rock-salt MgO supercell with 8 of its 16 Mg atoms replaced by Be, single stress-free SQS, space group P1, pseudocubic axes a ≤ b ≤ c, single-domain response at 0 K and constant strain / DFT (LDA) (remark: the same calculation in r2SCAN+rVV10 missed its lab check; the rock-salt cell is probably only metastable; r2SCAN+rVV10 misses the rise in permittivity seen in real (Be,Mg)O films) / smallest eigenvalue of the static dielectric tensor 9.13 / second-largest principal static dielectric constant 10.6 / largest principal component of the total (electronic + ionic) static dielectric tensor 18.4
TiO2 (anatase), single-domain C2/c film, (112) orientation, biaxial strain of +2%, a ≤ b along the ideal anatase axes, fixed cell at 0 K / DFT (LDA) (remark: the same calculation in r2SCAN+rVV10 missed its lab check) / smallest eigenvalue of the static dielectric tensor 28.0 / second-largest principal static dielectric constant 55.0 / largest principal component of the total (electronic + ionic) static dielectric tensor 61.1
oxygen-deficient La-doped rutile TiO2 (2 Ti-site La and 1 O vacancy in 8 f.u.), lowest-energy arrangement identified, unstressed, P1, a ≤ b in the ideal rutile setting, single-domain constant-strain response at 0 K / DFT (LDA) (remark: the same calculation in r2SCAN+rVV10 missed its lab check; the rutile cell is probably only metastable; the rutile cell is partly reconstructed; undoped rutile TiO2 comes out much too soft) / smallest eigenvalue of the static dielectric tensor 13.3 / second-largest principal static dielectric constant 25.2 / largest principal component of the total (electronic + ionic) static dielectric tensor 30.1
anatase TiO2 with 2 La for Ti and 1 O vacancy in 12 formula units, lowest arrangement found, stress-free, space group P1, the ideal anatase cell's axes a ≤ b, single domain at 0 K and fixed strain / DFT (PBEsol) (remark: the same calculation in r2SCAN+rVV10 missed its lab check; the anatase cell is partly reconstructed) / smallest eigenvalue of the static dielectric tensor 22.1 / second-largest principal static dielectric constant 27.9 / largest principal component of the total (electronic + ionic) static dielectric tensor 36.1
BaTiO3 perovskite with 2 H_i and 1 V_Ba per 8 f.u., 0 K clamped monodomain response, lowest-energy atomic arrangement found, zero-stress geometry in P1, axes a_pc ≤ b_pc ≤ c_pc / DFT (PBEsol) (remark: the same calculation in r2SCAN+rVV10 missed its lab check; the cell is polar, so this may be a frozen ferroelectric's response) / smallest eigenvalue of the static dielectric tensor 26.9 / second-largest principal static dielectric constant 35.7 / largest principal component of the total (electronic + ionic) static dielectric tensor 106
oxygen-deficient Ba-doped rutile TiO2 (1 Ti-site Ba and 1 O vacancy in 8 f.u.), single-domain Cm phase, lowest-energy configuration sampled, clamped at its stress-free lattice, 0 K, parent rutile axes ordered a ≤ b / DFT (PBEsol) (remark: the same calculation in r2SCAN+rVV10 missed its lab check; the rutile cell is partly reconstructed; undoped rutile TiO2 comes out much too soft) / smallest eigenvalue of the static dielectric tensor 12.2 / second-largest principal static dielectric constant 28.6 / largest principal component of the total (electronic + ionic) static dielectric tensor 38.6
superlattice built from repeated rutile TiO2/HfO2 (100) bilayers, 1 and 1 cation planes in turn, stress-free, space group Cmm2, the ideal rutile cell's axes, single domain at 0 K and fixed strain / DFT (PBEsol) (remark: the same calculation in r2SCAN+rVV10 missed its lab check; the cell is polar, so this may be a frozen ferroelectric's response; its symmetry isn't settled; undoped rutile TiO2 comes out much too soft) / smallest eigenvalue of the static dielectric tensor 28.7 / second-largest principal static dielectric constant 36.6 / largest principal component of the total (electronic + ionic) static dielectric tensor 39.2
(La + Cl)-doped rutile TiO2 (8-f.u. cell, 2 Ti replaced with La, 2 O replaced with Cl), lowest-energy arrangement identified, unstressed, P1, a ≤ b in the ideal rutile setting, single-domain constant-strain response at 0 K / DFT (PBEsol) (remark: the same calculation in r2SCAN+rVV10 missed its lab check; the rutile cell is probably only metastable; the rutile cell is partly reconstructed; undoped rutile TiO2 comes out much too soft) / smallest eigenvalue of the static dielectric tensor 11.8 / second-largest principal static dielectric constant 23.9 / largest principal component of the total (electronic + ionic) static dielectric tensor 47.4
TiO2 in the anatase structure with 1 Ti vacancy accompanying 2 Ti-site W per 8 formula units, lowest-energy configuration in the search, zero-stress geometry, symmetry P2, a ≤ b along the parent anatase axes, single-domain crystal at constant strain, 0 K / r2SCAN+rVV10 with PBEsol's Born charges and ε∞ (remark: this method missed its lab check; the cell is polar, so this may be a frozen ferroelectric's response) / smallest eigenvalue of the static dielectric tensor 17.6 / second-largest principal static dielectric constant 43.1 / largest principal component of the total (electronic + ionic) static dielectric tensor 60.2
oxygen-deficient Y-doped rutile TiO2 (2 Ti-site Y and 1 O vacancy in 8 f.u.), lowest-energy ordering sampled, (110) thin film, biaxial misfit strain of 0%, Imm2 structure, undistorted rutile axes labeled so that a ≤ b, clamped single domain at 0 K / DFT (PBEsol) (remark: the same calculation in r2SCAN+rVV10 missed its lab check; for one orientation of the dopants; undoped rutile TiO2 comes out much too soft) / smallest eigenvalue of the static dielectric tensor 14.1 / second-largest principal static dielectric constant 45.4 / largest principal component of the total (electronic + ionic) static dielectric tensor 46.4
rutile TiO2 with 2 Ti replaced by Zn and 2 oxygen vacancies in a supercell of 8 formula units, lowest-energy arrangement identified, unstressed, P1, a ≤ b in the ideal rutile setting, single-domain constant-strain response at 0 K / DFT (LDA) (remark: the same calculation in r2SCAN+rVV10 missed its lab check; the rutile cell is probably only metastable; the cell is polar, so this may be a frozen ferroelectric's response; undoped rutile TiO2 comes out much too soft) / smallest eigenvalue of the static dielectric tensor 23.5 / second-largest principal static dielectric constant 33.8 / largest principal component of the total (electronic + ionic) static dielectric tensor 35.4
oxygen-deficient Al-doped rutile TiO2 (2 Ti-site Al and 1 O vacancy in 16 f.u.), lowest arrangement found, (110) film strained 50% of the way to the lattice of IrO2, space group Cm, the ideal rutile cell's axes a ≤ b, single domain at 0 K and fixed strain / DFT (PBEsol) (remark: the same calculation in r2SCAN+rVV10 missed its lab check; the rutile cell can't hold a distortion that may lower it; for one orientation of the dopants; the cell is polar, so this may be a frozen ferroelectric's response; undoped rutile TiO2 comes out much too soft) / smallest eigenvalue of the static dielectric tensor 66.5 / second-largest principal static dielectric constant 79.5 / largest principal component of the total (electronic + ionic) static dielectric tensor 85.3
BaTiO3 with the perovskite structure, film with 0% equibiaxial strain in the (110) plane, R3m symmetry, axes a_pc ≤ b_pc, monodomain, cell fully clamped, 0 K / DFT (PBEsol) (remark: the same calculation in r2SCAN+rVV10 missed its lab check; the cell is polar, so this may be a frozen ferroelectric's response) / smallest eigenvalue of the static dielectric tensor 33.7 / second-largest principal static dielectric constant 65.2 / largest principal component of the total (electronic + ionic) static dielectric tensor 66.3
perovskite-type CaTiO3 in which niobium replaces 1 of the titanium atoms and nitrogen replaces 1 of the oxygen atoms in 8 formula units, 0 K clamped monodomain response, lowest-energy atomic arrangement found, zero-stress geometry in P1, axes a_pc ≤ b_pc ≤ c_pc / DFT (LDA) (remark: the same calculation in r2SCAN+rVV10 missed its lab check; functionals disagree on how polar it is; the cell is polar, so this may be a frozen ferroelectric's response; r2SCAN+rVV10 overestimates undoped CaTiO3's permittivity) / smallest eigenvalue of the static dielectric tensor 137 / second-largest principal static dielectric constant 200 / largest principal component of the total (electronic + ionic) static dielectric tensor 236
(Sc + Cl)-doped rutile TiO2 (8-f.u. cell, 1 Ti replaced with Sc, 1 O replaced with Cl), single-domain Cm phase, lowest-energy configuration sampled, clamped at its stress-free lattice, 0 K, parent rutile axes ordered a ≤ b / DFT (LDA) (remark: the same calculation in r2SCAN+rVV10 missed its lab check; the cell is polar, so this may be a frozen ferroelectric's response; undoped rutile TiO2 comes out much too soft) / smallest eigenvalue of the static dielectric tensor 33.7 / second-largest principal static dielectric constant 60.5 / largest principal component of the total (electronic + ionic) static dielectric tensor 149
4-formula-unit SrTiO3 perovskite supercell with 3 Ba substituted for Sr, lowest arrangement found, (110) film at 0% biaxial strain, space group Pm, pseudocubic axes a ≤ b, single domain at 0 K and fixed strain / DFT (LDA) (remark: the same calculation in r2SCAN+rVV10 missed its lab check; for one orientation of the dopants; the cell is polar, so this may be a frozen ferroelectric's response; omits the quantum motion that keeps real SrTiO3 non-polar) / smallest eigenvalue of the static dielectric tensor 76.7 / second-largest principal static dielectric constant 158 / largest principal component of the total (electronic + ionic) static dielectric tensor 160
superlattice built from repeated rutile TiO2/ZrO2 (001) bilayers, 7 and 1 cation planes in turn, stress-free, space group Pmna, the ideal rutile cell's axes a ≤ b, single domain at 0 K and fixed strain / DFT (LDA) (remark: the same calculation in r2SCAN+rVV10 missed its lab check; one mode may be slightly unstable; undoped rutile TiO2 comes out much too soft) / smallest eigenvalue of the static dielectric tensor 139 / second-largest principal static dielectric constant 153 / largest principal component of the total (electronic + ionic) static dielectric tensor 235
TiO2:Si (rutile, 1 Si_Ti in 8 f.u.), (001) film at +2% biaxial strain, space group C2, the ideal rutile cell's axes a ≤ b, single domain at 0 K and fixed strain / DFT (PBEsol) (remark: the same calculation in r2SCAN+rVV10 missed its lab check; functionals disagree on how polar it is; the cell is polar, so this may be a frozen ferroelectric's response; undoped rutile TiO2 comes out much too soft) / smallest eigenvalue of the static dielectric tensor 70.2 / second-largest principal static dielectric constant 118 / largest principal component of the total (electronic + ionic) static dielectric tensor 128
perovskite BaTiO3 with 2 Nb substituting for Ti and 1 Ba vacancy per 8 formula units, clamped single-domain crystal at 0 K, lowest-energy atomic arrangement found, optimized at zero stress, space group Cm, referred to pseudocubic axes a ≤ b ≤ c / DFT (PBEsol) (remark: the same calculation in r2SCAN+rVV10 missed its lab check; the cell is polar, so this may be a frozen ferroelectric's response) / smallest eigenvalue of the static dielectric tensor 75.0 / second-largest principal static dielectric constant 78.6 / largest principal component of the total (electronic + ionic) static dielectric tensor 112
anatase-type TiO2 with Ti-site co-doping by 1 Er and 1 Ta per 8 formula units, lowest-energy configuration in the search, zero-stress geometry, symmetry P1, a ≤ b along the parent anatase axes, single-domain crystal at constant strain, 0 K / DFT (PBEsol) (remark: the same calculation in r2SCAN+rVV10 missed its lab check; the cell is polar, so this may be a frozen ferroelectric's response) / smallest eigenvalue of the static dielectric tensor 22.5 / second-largest principal static dielectric constant 60.6 / largest principal component of the total (electronic + ionic) static dielectric tensor 66.6
NaCl-type MgO–BeO superlattice with (110) orientation, 5 and 1 cation planes in turn, stress-free, space group Pm, pseudocubic axes a ≤ b, single domain at 0 K and fixed strain / r2SCAN+rVV10 with PBEsol's Born charges and ε∞ (remark: not checked against measurements; r2SCAN+rVV10 misses the rise in permittivity seen in real (Be,Mg)O films) / smallest eigenvalue of the static dielectric tensor 8.68 / second-largest principal static dielectric constant 9.06 / largest principal component of the total (electronic + ionic) static dielectric tensor 10.1
Ruddlesden-Popper-type Ba3Hf2O7, single-domain (001) film, +2% epitaxial strain, I4/mmm phase, parent Ruddlesden-Popper axes a ≤ b, T = 0 K, fixed strain / r2SCAN+rVV10 with PBEsol's Born charges and ε∞ (remark: not checked against measurements; functionals give different space groups) / smallest eigenvalue of the static dielectric tensor 19.0 / second-largest principal static dielectric constant 50.5 / largest principal component of the total (electronic + ionic) static dielectric tensor 50.9
rutile-structured TiO2 with 1 lanthanum substituted for titanium and 1 interstitially incorporated hydrogen per 8 formula units, lowest-energy arrangement identified, unstressed, P1, a ≤ b in the ideal rutile setting, single-domain constant-strain response at 0 K / r2SCAN+rVV10 with PBEsol's Born charges and ε∞ (remark: this method missed its lab check; the rutile cell is partly reconstructed; undoped rutile TiO2 comes out much too soft) / smallest eigenvalue of the static dielectric tensor 15.7 / second-largest principal static dielectric constant 50.1 / largest principal component of the total (electronic + ionic) static dielectric tensor 54.7
rutile TiO2 with 2 Al for Ti and 1 O vacancy in 16 formula units, lowest arrangement found, (110) film strained 50% of the way to the lattice of SnO2, space group Cm, the ideal rutile cell's axes a ≤ b, single domain at 0 K and fixed strain / r2SCAN+rVV10 with PBEsol's Born charges and ε∞ (remark: this method missed its lab check; the rutile cell can't hold a distortion that may lower it; for one orientation of the dopants; the cell is polar, so this may be a frozen ferroelectric's response; undoped rutile TiO2 comes out much too soft) / smallest eigenvalue of the static dielectric tensor 44.0 / second-largest principal static dielectric constant 126 / largest principal component of the total (electronic + ionic) static dielectric tensor 185
NaCl-type MgO–CaO superlattice with (110) orientation, 2 and 2 cation planes in turn, stress-free, space group Pmmn, pseudocubic axes a ≤ b, single domain at 0 K and fixed strain / DFT (PBEsol) (remark: not checked against measurements; r2SCAN+rVV10 misses the rise in permittivity seen in real (Be,Mg)O films) / smallest eigenvalue of the static dielectric tensor 12.8 / second-largest principal static dielectric constant 13.6 / largest principal component of the total (electronic + ionic) static dielectric tensor 40.8
oxygen-deficient Ga-doped rutile TiO2 (2 Ti-site Ga and 1 O vacancy in 8 f.u.), -2% biaxially strained (001) film, most favorable arrangement found, P1 structure, a ≤ b in the ideal rutile setting, single-domain fixed-strain response at 0 K / DFT (PBEsol) (remark: the same calculation in r2SCAN+rVV10 missed its lab check; functionals disagree on whether it's polar; the cell is polar, so this may be a frozen ferroelectric's response; undoped rutile TiO2 comes out much too soft) / smallest eigenvalue of the static dielectric tensor 54.9 / second-largest principal static dielectric constant 77.7 / largest principal component of the total (electronic + ionic) static dielectric tensor 124
rutile TiO2 with 1 Mg for Ti and 1 O vacancy in 8 formula units, lowest arrangement found, (001) film at +2% biaxial strain, space group Cm, the ideal rutile cell's axes a ≤ b, single domain at 0 K and fixed strain / DFT (LDA) (remark: the same calculation in r2SCAN+rVV10 missed its lab check; functionals disagree on whether it's polar; undoped rutile TiO2 comes out much too soft) / smallest eigenvalue of the static dielectric tensor 63.1 / second-largest principal static dielectric constant 77.1 / largest principal component of the total (electronic + ionic) static dielectric tensor 110
8-formula-unit SrTiO3 perovskite supercell with 4 Hf substituted for Ti, one quasi-random cell, stress-free, space group Cc, pseudocubic axes a ≤ b ≤ c, single domain at 0 K and fixed strain / DFT (LDA) (remark: the same calculation in r2SCAN+rVV10 missed its lab check; the cell is polar, so this may be a frozen ferroelectric's response; its symmetry isn't settled; omits the quantum motion that keeps real SrTiO3 non-polar) / smallest eigenvalue of the static dielectric tensor 43.6 / second-largest principal static dielectric constant 65.9 / largest principal component of the total (electronic + ionic) static dielectric tensor 107
SrSnO3 with the perovskite structure, coherent (001) layer, biaxial misfit strain u_m = +3%, single Pnma domain, pseudo-cubic axes ordered a ≤ b, strain-clamped response at 0 K / r2SCAN+rVV10 with PBEsol's Born charges and ε∞ (remark: not checked against measurements) / smallest eigenvalue of the static dielectric tensor 15.5 / second-largest principal static dielectric constant 17.4 / largest principal component of the total (electronic + ionic) static dielectric tensor 23.5
Ruddlesden-Popper-type Ca4Zr3O10, stress-free, space group P21/c, the ideal Ruddlesden-Popper cell's axes a ≤ b, single domain at 0 K and fixed strain / DFT (PBEsol) (remark: the Ruddlesden-Popper cell can't hold tilts that may lower it) / smallest eigenvalue of the static dielectric tensor 23.6 / second-largest principal static dielectric constant 28.6 / largest principal component of the total (electronic + ionic) static dielectric tensor 29.2
perovskite SrTiO3 with 2 Sc substituting for Ti and 1 O vacancy per 4 formula units, clamped single-domain crystal at 0 K, lowest-energy atomic arrangement found, optimized at zero stress, space group Cm, referred to pseudocubic axes a ≤ b ≤ c / r2SCAN+rVV10 with PBEsol's Born charges and ε∞ (remark: this method missed its lab check; omits the quantum motion that keeps real SrTiO3 non-polar) / smallest eigenvalue of the static dielectric tensor 25.4 / second-largest principal static dielectric constant 28.3 / largest principal component of the total (electronic + ionic) static dielectric tensor 29.0
rock-salt MgO supercell with 1 of its 16 Mg atoms replaced by Be, monodomain R3m crystal, stress-free lattice, a ≤ b ≤ c in the pseudocubic frame, fixed-strain values at 0 K / r2SCAN+rVV10 with PBEsol's Born charges and ε∞ (remark: this method missed its lab check; r2SCAN+rVV10 misses the rise in permittivity seen in real (Be,Mg)O films) / smallest eigenvalue of the static dielectric tensor 9.60 / second-largest principal static dielectric constant 9.60 / largest principal component of the total (electronic + ionic) static dielectric tensor 10.2